When a (110) slab of monoclinic Br$_{4}$K$_{2}$Sn (C2/m, No. 12) (8.1 Å slab) is calculated with mBEEF, the computed smallest direct gap is 3.457 eV. We ran HSE06 on a (010) slab of monoclinic Br$_{2}$H$_{2}$O$_{2}$PbSr (Cm, No. 8) (10.1 Å slab) and found that its computed smallest direct gap is 4.316 eV. We ran vdW-DF2 on a nanosheet of rhombohedral I$_{3}$Sc (R$\bar{3}$, No. 148) (1 ML) and found that its computed smallest direct gap is 2.250 eV. When a (100) slab of tetragonal In$_{2}$Sb$_{4}$SnZn (I$\bar{4}$2m, No. 121) (16.0 Å slab) is calculated with GGA-PBEsol, the computed smallest direct gap is 0.404 eV.